First-principles data

Calculations on AlInAu2La in P4/nmm, no. 129 with r2SCAN yield a n(In 5s) per atom summed over filled states of 1.2, an occupied In 5s band centre relative to E_F of -5.68 eV, a n(In 5p) per atom summed over filled states of 2.2, an occupied In 5p band centre relative to E_F of -2.96 eV, a n(Al 3p) per atom summed over filled states of 2.4 and an occupied Al 3p band centre relative to E_F of -2.97 eV.